{"formula": "cyclo[CCHCHCHCH]* on Ru(101̄5)", "xc": "r²SCAN+rVV10//rev-vdW-DF2", "remark": "the same calculation in rev-vdW-DF2 missed its lab check", "formation energy (against CH4(g) and H2(g)) [eV]": 4.06}